DFT results

When CuAu-I-type Ga2SbAs is calculated with r2SCAN+rVV10, the magnetic moment is 0.00 μB/atom.
When rhombohedral ScHf2NbCo8 (R3m) is calculated with r2SCAN, the magnetic moment is 0.71 μB/atom.
We ran r2SCAN on tetragonal Zr4CN (I41md) and found that its magnetic moment is 0.00 μB/atom.
When rhombohedral Sr9Ni7O21 (R-3c) is calculated with r2SCAN+U (remark: the magnetic order is undecided), the magnetic moment is 0.00 μB/atom.
We ran r2SCAN+rVV10 on orthorhombic CaCdSe2 (Pmn21) and found that its magnetic moment is 0.00 μB/atom.
We ran r2SCAN on Ni5Al2Ge (Cmmm) and found that its magnetic moment is 0.00 μB/atom.
When tetragonal GaTiTaO6 (P42nm) is calculated with r2SCANh, the magnetic moment is 0.00 μB/atom.
We ran r2SCAN on rhombohedral SrCu2Ga (R-3m) and found that its magnetic moment is 0.00 μB/atom.
When rhombohedral Pr3ScO6 (R-3) is calculated with HSE06 (remark: 4f moments left out), the magnetic moment is 0.00 μB/atom.
We ran r2SCAN on hexagonal Nb5CuSn3 (P63/mcm) and found that its magnetic moment is 0.00 μB/atom.
When monoclinic bismuth tetroxide (C2/c) is calculated with r2SCANh, the magnetic moment is 0.00 μB/atom.
We ran r2SCANh on monoclinic BaW2O6 (C2/m) and found that its magnetic moment is 0.00 μB/atom.
When monoclinic Zn3TeSe2 (Cc) is calculated with HSE06, the magnetic moment is 0.00 μB/atom.
We ran r2SCAN on monoclinic La3Ga4Ge4 (P2/m) and found that its magnetic moment is 0.00 μB/atom.
When tetragonal Ca4Bi2O (I4/mmm) is calculated with r2SCAN, the magnetic moment is 0.00 μB/atom.
We ran r2SCAN on Na3AlP2 (Ibam) and found that its magnetic moment is 0.00 μB/atom.